Computed values

compound & symmetry & case & theory & remark & result \\
\hline
polar orthorhombic (Pca21) ZrO2 with Y on 3.12% of the cation sites and H on 1.56% of the anion sites & - & stress-free, one quasi-random Zr31YO63H cell, lowest unconstrained path found for polarization reversal in 32 formula units & HSE06 on r2SCAN+rVV10 geometries & not checked against measurements; its saddle is one of uniform reversal & activation barrier for ferroelectric switching 37.6 meV per formula unit \\
bare rutile TiO2(110) & - & ordered monolayer of the amine C6H7N (R-NH2 → RNH2*, R = phenyl), 2.61 molecules per nm², 1 per cell & r2SCAN+rVV10 on rev-vdW-DF2 geometries & not checked against measurements; sensitive to the slab's thickness & average reaction energy per adsorbate (uncoated surface and gas as reference, negative = favourable) -1.73 eV \\
single interstitial Ni atom in a-InGaZnO4 & - & q = +3, E_F = E_g/2 above the VBM, average of the lowest-energy sites of all cells & r2SCAN+rVV10 on r2SCAN geometries & not checked against measurements; a learned potential made the glass & incorporation energy with respect to bulk Ni -1.31 eV; solution energy with a gas-phase Ni atom as reference -6.16 eV \\
SiH3CH3 adsorbed on Co/Si-terminated CoSi(100) precovered with 1.9 (Cp) per nm² & - & 1.56 nm² cell & rev-vdW-DF2 & this method missed its lab check on clean surfaces; it may split as it lands; the clean surface's cell may differ in width & E_ads − E_ads(clean surface), positive if weaker 0.00 eV \\
two-layer WSSe stack with atomic planes Se, W, S, S, W, Se from bottom to top, in the intermediate stacking halfway between AbA BcB and AbA CaC & - & vertical pressure P_z = 8 GPa, site labels in bottom-up order, uppercase anions & HSE06-D3(BJ) on r2SCAN+rVV10 geometries & not checked against measurements; sensitive to the layer spacing, which this method didn't relax & energy (enthalpy) difference with respect to the AbA BcB configuration 73.02 meV per unit cell \\
hydroxylated α-cristobalite SiO2(101) (single silanols, 4.9 OH/nm²) & - & reaction O-H* + Ti(OEt)4 → O-Ti(OEt)3* + EtOH (first ligand exchange), 1.63 nm² supercell & transition-state theory on r2SCAN+rVV10 & this method missed its lab check on barriers; the products lie above the transition state & log10 k for the surface reaction of the adsorbed reactant (k in s⁻¹, 100 °C) 11.1; log10 k for the surface reaction of the adsorbed reactant (k in s⁻¹, 200 °C) 11.4; log10 k for the surface reaction of the adsorbed reactant (k in s⁻¹, 300 °C) 11.6; log10 k for the surface reaction of the adsorbed reactant (k in s⁻¹, 400 °C) 11.7 \\
Ti on a Si site at the Si-terminated NiSi2(111)/O-terminated α-quartz SiO2(0001) coincidence interface & - & one solute per 0.88 nm² of interface, lattice-matched at 7:4 surface cells with a 19.1° twist, mismatch strain of 2.4% and 2.4% taken up by SiO2 & r2SCAN & this method missed its lab check; an idealized interface, with no sites tried inside the SiO2; the partner has distorted; the conductor would break within itself first; the bare oxygen-rich face may have a lower form & change in Griffith work of interfacial separation per solute atom (Rice-Wang, negative if embrittling), solute on the NiSi2 fracture surface -0.35 eV; ΔW_sep (solute on the NiSi2 fracture surface) -0.06 J m-2 \\
SiC & F-43m & boron on the silicon sublattice at the C-core 90° Shockley partial dislocation, Burgers vector 1/6⟨112⟩, line along ⟨110⟩, glide plane (111), core structure: glide set, with the double-period reconstruction, one defect per 12.3 Å of line & r2SCAN & - & shortest interatomic distance to B at the core in charge state 0 1.59 Å; Löwdin charge on B at the dislocation core in charge state 0 0.21 e; Hirshfeld μ(B), core site, charge state 0 0.03 μB; distance from the dislocation core center to the most stable site, q = 0 2.4 Å; excess Voronoi volume of its most stable site in the clean dislocation core, for charge state 0 -0.6 % \\
RuAl & Pm-3m & randomly placed Ru atoms on Al sites, 11.8 per 100 lattice sites, or 24% of the Al sites, begun with parallel moments & PBEsol & - & typical Al–Al NN distance 2.91 Å; typical nearest-neighbor distance from Al to Ru 2.55 Å; typical Ru–Ru NN distance 2.57 Å \\
a free-standing (110) film of 6 cation layers cut from rutile (P42/mnm) TiO2 & - & 2×1 cell, bare, doped with 1 Zn for Ti and 1 O vacancy per 38 Å² cell, dopants in the outermost cation layer & one-shot HSE06 on r2SCAN+rVV10 orbitals and geometries & not checked against measurements & solution energy (taking up wurtzite ZnO and giving off rutile TiO2) 1.321 eV per Zn \\
O vacancy decorated with 2 F atoms near the amorphous La2O3/amorphous HfO2 interface & - & d_int = 0.5 Å (in a-HfO2, from interface #1) & HSE06 & one site in one model; a lower structure may be missing; includes a wider rearrangement of the stack; not checked against measurements & passivation reaction energy at the midgap Fermi level of amorphous La2O3, chemical potential set by F2 molecules (negative if exothermic) -9.03 eV; E_pass for passivation with 2 HF molecules and H2 evolution, negative if exothermic, E_F = midgap of amorphous La2O3 -3.22 eV \\
gas-phase dissociation Mg(EtCp)(OH) → Mg(OH) + EtCp & - & - & ωB97M-V//ωB97X-D3(BJ) & not checked against measurements & bond dissociation energy at 0 K 3.49 eV \\